{"compound": "Li₂As₇Te₁₂", "space_group": "Cm, no. 8", "method": "r²SCAN", "net magnetization [μ_B/atom]": 0.00}
{"compound": "BaSi₄O₉", "space_group": "P-6c2, no. 188", "method": "r²SCAN", "net magnetization [μ_B/atom]": 0.00}
{"compound": "ruthenium aluminum silicide Ru₄AlSi₃", "space_group": "P4/mmm, no. 123", "method": "r²SCAN", "net magnetization [μ_B/atom]": 0.00}
{"compound": "bismuth copper chloride BiCuCl₄", "space_group": "P4₁22, no. 91", "method": "r²SCAN", "net magnetization [μ_B/atom]": 0.00}
{"compound": "Cs₃SbO", "space_group": "P-4m2, no. 115", "method": "r²SCAN", "net magnetization [μ_B/atom]": 0.00}
{"compound": "Cs7Fe8Ge15O44(AsO4)", "space_group": "P1", "method": "r²SCAN+U", "net magnetization [μ_B/atom]": 0.00}
{"compound": "LaBO3", "space_group": "R3m", "method": "r²SCAN+rVV10", "net magnetization [μ_B/atom]": 0.00}
{"compound": "Zn₂Ca₃As₂Se₂", "space_group": "R-3m, no. 166", "method": "r²SCAN+rVV10", "net magnetization [μ_B/atom]": 0.00}